Calculated properties

Compound; Space group; Case; Theory; Cell volume per atom [Å3/atom]
Cd2Sn2SSe2Te; Pmm2; 2 + 2 superlattice; DFT-LDA; 24.3